DFT results

With HISS, we obtain for a (100)-oriented Ti₃Au₄Al surface (No. 139) (4.4 Å film) a net magnetic moment of 0.70 μB/atom.